DFT results

According to N12, substitutional W on the Hf site in Hf2MoPt (P4/mmm) (1 in every 16 substituted) has a density of states within about 0.4 eV of the Fermi energy of 0.665 states/eV per atom.